1. InGaAsP (space group R3m), W on In's site: the study of a defect in HSE06 (with r2SCAN+rVV10's lattice and size correction) depth of the defect donor level from the conduction band edge (HSE06 hybrid functional) 0.03 eV, HSE06 ionization energy of the deepest defect level, measured from the nearer band edge 0.03 eV
2. EuRh3B(210) surface (space group Pm-3m): r2SCAN+rVV10 γ_surf 2.3 J/m²
3. ZrAgZn(10-12) surface (space group P6_3/mmc): RPBE (remark: on (10−12), next to Ag, Zn and Zr) final-state energy E_FS for O2 dissociation (adjacent fragments, RPBE) -7.36 eV
4. La2AlGe2(110) surface (space group Immm): r2SCAN+rVV10 vacuum work function 3.0 eV
5. Pd3S2 (space group R32): r2SCAN+rVV10 K_0 121 GPa
6. CaMg2Bi2(10-11) surface (space group P-3m1): r2SCAN+rVV10 electron affinity (semilocal DFT) 2.69 eV, ionisation energy I at the semilocal level 3.74 eV
7. KHf2Te6 (space group Amm2): r2SCAN+rVV10 formation energy per atom -0.9 eV per atom
8. MnGa4(211) surface (space group Im-3m): DFT (r2SCAN) γ_surf 1.2 J/m²
9. Tl2Pb2Te3(10-1) surface (space group C2/c): r2SCAN+rVV10 (remark: perhaps lowered by a distortion) γ_surf 0.3 J/m²
10. Al2Te5 (space group I4/m): hybrid DFT (HSE06) theoretical minimum direct band gap 2.01 eV, theoretical electronic band gap E_g with SOC included 1.58 eV
11. MnGe2Se4 (space group C2/m): r2SCAN+rVV10 mean atomic volume 25 A^3/atom
12. NbNi2Se3 (space group P21/m): DFT (PBEsol) formation energy per atom -0.6 eV per atom
13. Ti4TaV (space group C2/m): DFT (r2SCAN) net magnetic moment μ 0.0 μB per atom
14. Ca12Fe8Zr8GeSi3O48 (space group I-4): r2SCAN+U K_0 126 GPa
15. Sr2RuNbO6(110) surface (space group I4/m): RPBE E_ads(H) from RPBE -0.364 eV
16. Ba6RhPt2(101) surface (space group Pnnm): DFT (r2SCAN) meta-GGA (r2SCAN) adsorption energy for *H -0.624 eV, ΔE_CO* (r2SCAN) -1.65 eV, difference in adsorption energy (H minus CO) at the r2SCAN level 1.03 eV
17. NiPd3 (space group Pm-3m), (100) surface: DFT (r2SCAN) γ_surf 1.8 J/m²
18. Ca5Sb2Te2 (space group Cmce): hybrid DFT (HSE06) formation energy per atom -1.4 eV per atom
19. Ac2MnO5 (space group Pnma): r2SCAN+rVV10 theoretical density 9.16 g/cm^3, decomposition energy ΔE_d (compound minus competing phases) 7 meV/atom, cohesion energy 6.38 eV per atom
20. CeZr15O32 (space group P1): PBE0 mean atomic volume 12 A^3/atom
21. CdZn4Te4Se (space group Imm2): evGW0 from r2SCAN evGW0 direct band gap 2.38 eV
22. UHfTa2C4 (space group R3m): DFT (r2SCAN) formation energy per atom -0.7 eV per atom
23. pyrochlore Nd2Tc2O7: DFT (r2SCAN) K_0 197 GPa
24. Hg3CdTe4 (space group I-42m), (001) surface: r2SCAN+rVV10 γ_surf 0.2 J/m²